With DFT-PBE, we obtain for oxygen substituting for nitrogen (site 1 of 2) in Hf4CN2 (I-4m2) (1 out of 10) (remark: doubtful: it includes the strain energy of another functional's geometry) a substitution energy of -1.59 eV.
Calculations on Sb substituting for Sn (next to 3 Si and 1 Sn) in Sn2Ge3Si3 (P1) (1 in 8) with MACE-MPA-0 (machine-learned potential) yield a substitution energy of 0.02 eV.
With DFT-PBEsol, we obtain for oxygen substituting for nitrogen (site 5 of 6) in LaBN2 (P-1) (1 out of 12) a substitution energy of -2.20 eV.
With DFT-PBEsol, we obtain for zinc substituting for aluminum in Li2AgAl (F-43m) (1 out of 8) a substitution energy of 0.23 eV.